According to the RPA on formation and cohesion (on r²SCAN's orbitals), InTi₂N MAX phase has an atomisation energy per atom within the random phase approximation (RPA) of 5.20 eV per atom.
At the the RPA on formation and cohesion (on r²SCAN's orbitals) level, MgGa2GeN4 (I-42m) shows an atomisation energy per atom within the random phase approximation (RPA) of 4.37 eV per atom and a compound formation energy from RPA total energies of -0.65 eV per atom.